Simulation summary

- diffusion of platinum along the Σ3 (111)[1-10] symmetrical tilt grain boundary in face-centered cubic copper: r2SCAN meta-GGA (remark: this method missed its lab check) migration barrier of the Pt_Cu–V_Cu complex in the [1-10] direction 1.12 eV, migration barrier of the Pt_Cu–V_Cu complex in the [11-2] direction 1.12 eV
- amorphous InGaZnO4 with 6.9 OH per nm², band of the bend of OH bonded to In and Zn (the lower in wavenumber of 2 such; one mode per cell) at the reacting site after the step O-H* + O-AlMe2* → (O)2AlMe* + CH4 (earlier: AlMe3 monomer binds at O-H and loses Me as CH4), 1.2 nm² cell: DFT (PBEsol) (remark: such values missed their lab check in r2SCAN+rVV10; one small patch, and a learned potential made the glass; another conformer than in r2SCAN+rVV10; the product may have lower forms; less sure, as it couples to atoms that were held) harmonic normal-mode frequency 714 cm⁻¹
- gaseous Bi2Br6 in the saturated vapor over solid BiBr3, layer lattice, sp. gr. C2/m, primitive-cell Z = 2: PBE0-D4//rev-vdW-DF2 (remark: the same calculation in rev-vdW-DF2 missed its lab check on differences between like compounds; melting and decomposition are ignored) gas-phase mole fraction at the 1 Torr saturation temperature 2.1e-05
- transition state for S diffusion into Pd(111), 1.7 S/nm², most stable subsurface site at depth ≤ 2.15 Å ↔ most stable site at depth 2.15–4.3 Å: rev-vdW-DF2 (remark: the saddle leads to a state with a displaced host atom) vertical position of S above the clean surface's outermost atoms -1.10 Å, shortest S–Pd distance 2.24 Å, QTAIM charge of S -0.02 e